DFT results

crystal, symmetry, method, colour CIELAB (L*), colour CIELAB (a*), colour CIELAB (b*), colour CIELAB (C*)
Sr2CaZn3Sn4, P-4m2, DFT (r2SCAN), 77, 3, -4, 5
rhombohedral Ba2Ni2Ga, R-3m, r²SCAN+rVV10, 74, 0.00, 0.00, 1
hexagonal EuGaGe, P63/mmc, DFT (r2SCAN), 74, -2, 3, 3
orthorhombic YCu2Zn, Pnma, DFT (r2SCAN), 79, 4, 0.00, 4
orthorhombic BaPtZn4, Pmma, DFT (r2SCAN), 79, 6, 2, 7
YGaBr, P-3m1, r²SCAN+rVV10, 73, 1, 13, 13
tetragonal HfPd6Ga, P4/mmm, DFT (r2SCAN), 81, 2, -3, 3
hexagonal Y3Mg3AgZn2, P-62m, DFT (r2SCAN), 85, 2, 10, 10
trigonal La2Zn6In, P-3m1, DFT (r2SCAN), 83, 1, 1, 1
orthorhombic Mg3NiIn, Pmma, DFT (r2SCAN), 87, -1, -3, 3
monoclinic Pd4Au3Sb2, C2/m, DFT (r2SCAN), 80, 0.00, 6, 6
In6GaBi2, Amm2, r²SCAN+rVV10, 91, -1, 0.00, 1
tetragonal Hf2RhZn, P4/mmm, DFT (r2SCAN), 79, -2, 5, 6
Sr3Pd2Ag4, C2/m, DFT (r2SCAN), 79, -1, 7, 7
tetragonal SrAg3Ga, I4mm, DFT (r2SCAN), 88, 0.00, 0.00, 0.00
rhombohedral BaIrAl2, R3m, DFT (r2SCAN), 78, 5, 7, 8